Simulation summary

## Be2CdSe3 [Fdd2, #43], Li_{i} defect
the study of a defect in HSE06 (with r2SCAN's lattice and size correction) results
donor level below the CBM (HSE06): 0.23 eV
acceptor transition level of the defect above the valence band maximum (HSE06): 3.11 eV
depth of the deepest CTL from the closest band edge (HSE06 hybrid functional): 0.23 eV